Calculated properties

- Ba3Mg4Zn4 (I-43m): DFT-r2SCAN nearest neighbours (Mg–Zn) 2.69 Å, nearest neighbours (Ba–Zn) 3.54 Å
- CuPtZr2 (Amm2): DFT-r2SCAN nearest neighbours (Pt–Cu) 2.70 Å, nearest neighbours (Zr–Cu) 2.78 Å, nearest neighbours (Zr–Pt) 2.79 Å
- CrO6V2 (P-1): r2SCAN+U nearest neighbours (V–O) 1.64 Å, nearest neighbours (Cr–O) 1.94 Å
- BCCl3La3 (P-1): DFT-r2SCAN nearest neighbours (B–C) 1.55 Å, nearest neighbours (La–C) 2.45 Å, nearest neighbours (La–Cl) 2.93 Å